Simulation summary

## triclinic ordered TiGe$_{0.125}$Si$_{0.875}$ (space group No. 2), $\mathrm{N_{i}}$
r2SCAN meta-GGA results
N binding energy (one added atom): -0.40 eV
V(host + one N atom) − V(host): 6.0 Å3
Δμ$_{tot}$ of the cell upon incorporation of a single N atom: 0.00 μ_B

## monoclinic Ni$_5$B$_2$ (space group No. 15), $\mathrm{N_{i}}$
r2SCAN meta-GGA results
N binding energy (one added atom): -1.18 eV
V(host + one N atom) − V(host): 6.8 Å3
Δμ$_{tot}$ of the cell upon incorporation of a single N atom: 0.00 μ_B